DFT results

We ran r2SCAN on AlGaInN3 (space group #8) (remark: doubtful) and found that its hole effective mass (harmonic mean over directions) is 0.458 m0.

We ran EV93 on Al2SnS (space group I-42d) and found that its hole effective mass (harmonic mean over directions) is 1.347 m0.

When Zn4Cd3Te7 (space group #160) is calculated with r2SCAN+rVV10, the hole effective mass (harmonic mean over directions) is 0.276 m0.

When GaIn4P5 (space group #160) is calculated with r2SCAN, the hole effective mass (harmonic mean over directions) is 0.181 m0.